Computed values

Crystal; Space group; System; Theory; Remark; Result
Zr2TiPtSi4; Pm; -; r²SCAN; -; electronic density of states near the Fermi level (within about 0.4 eV) 0.482 states/eV per atom
Zr2Ti3N5; R-3m; neutral H interstitial, calculated in a cell of 40 atoms; r²SCAN; -; electronic density of states near the Fermi level (within about 0.4 eV) 0.352 states/eV per atom
Hg2STe; R3m; -; GGA-PBEsol; -; electronic density of states near the Fermi level (within about 0.4 eV) 0.095 states/eV per atom
Pt2Mo-type VNi2; Immm; neutral vanadium-on-Ni antisite, calculated in a cell of 27 atoms; LDA; -; electronic density of states near the Fermi level (within about 0.4 eV) 0.962 states/eV per atom
IrRhPt2O8; Pmmm; -; GGA-PBE; -; electronic density of states near the Fermi level (within about 0.4 eV) 0.530 states/eV per atom
SnSiGe2S4Se4; Pm; -; r²SCAN; -; electronic density of states near the Fermi level (within about 0.4 eV) 0.104 states/eV per atom
Si2CGe; R3m; -; PBEsol+D3(BJ); -; electronic density of states near the Fermi level (within about 0.4 eV) 0.116 states/eV per atom
C15 ZrFe2; Fd-3m; Ta on the Zr site, 25% Ta substitution; LDA; -; "electronic density of states near the Fermi level (within about 0.4 eV) 1.310 states/eV per atom; spin polarization near EF -15.34 %; total magnetization of the cell 8.392 μB; largest local spin magnetic moment μ_spin 1.222 μB"
NbSSe; P-6m2; -; rev-vdW-DF2; doubtful; electronic density of states near the Fermi level (within about 0.4 eV) 0.698 states/eV per atom
TaTi3Si3Ge; Pmm2; neutral Si-on-Ti antisite (site 3 of 3), calculated in a cell of 32 atoms; GGA-PBE; -; electronic density of states near the Fermi level (within about 0.4 eV) 0.571 states/eV per atom
CuRu; P4/mmm; -; r²SCAN; -; electronic density of states near the Fermi level (within about 0.4 eV) 1.198 states/eV per atom
Pt3In7; Im-3m; neutral Pt interstitial, 40-atom cell; GGA-PBEsol; -; electronic density of states near the Fermi level (within about 0.4 eV) 0.281 states/eV per atom
HfTiS2Se2; P-3m1; -; PBE+D3(BJ); doubtful; electronic density of states near the Fermi level (within about 0.4 eV) 0.246 states/eV per atom
SnSi3Ge4; P3m1; neutral Si self-interstitial, calculated in a cell of 32 atoms; GGA-PBE; -; electronic density of states near the Fermi level (within about 0.4 eV) 0.134 states/eV per atom
A15 Nb3Sn; Pm-3n; -; GGA-PBEsol; -; "electronic density of states near the Fermi level (within about 0.4 eV) 1.181 states/eV per atom; maximum phonon frequency at Γ (simulation cell) 205.8 cm-1"
YRe2SiC; Cmcm; -; GGA-PBE; -; electronic density of states near the Fermi level (within about 0.4 eV) 0.506 states/eV per atom